Simulation summary

compound	system	method	remark	bond length F-C [Å]	bond length F-Hf (to the surface) [Å]	height above the adsorbate-free surface's top heavy atom [Å]
clean m-HfO2(001)	F atom (in C5HF6O2; bonded to C, and to Hf of the surface) of reacted hexafluoroacetylacetone (enol) (split into C5HF6O2 (on Hf and O) and H (on O)), coverage 0.95 per nm²	r2SCAN+rVV10	the surface is metastable, as it has a lower form; other products may be lower	1.41	2.43	0.7